Simulation summary

- GaKSiS4 (I-4): SCAN mean atomic volume 25 A^3/atom
- chalcopyrite CdSiAs2 (I-42d), +2% uniaxial strain along [001], other dimensions held: DFT-PBEsol electron effective mass m* 0.04 m0
- NaTbO2 (sodium terbium oxide) (Imma): DFT-r2SCAN (remark: doubtful: it includes the strain energy of another functional's geometry) formation enthalpy -3.0 eV/atom
- Rh5Co intermetallic (P-3m1), +0.5% biaxial strain parallel to (0001): DFT-HSE06 magnetic moment per atom 0.6 μ_B/atom
- Cs2Lu2Bi2S (I4/mmm): SCAN+rVV10 (remark: doubtful: it includes the strain energy of another functional's geometry) formation enthalpy -1.1 eV/atom
- Ni9GeSb2 (P4/mmm): PET-OMat-S (machine-learned potential) bulk modulus K 175 GPa
- Ni3Au4 (I4/mmm): OFR2 magnetic moment per atom 0.2 μ_B/atom
- Nb3In intermetallic (P4/mmm): vdW-DF2 density of states within about 0.2 eV of the Fermi energy 0.727 states/eV per atom, G_VRH 48.32 GPa, Hill-averaged Young's modulus 127.7 GPa, C11 185.2 GPa, C12 103.1 GPa, C13 91.77 GPa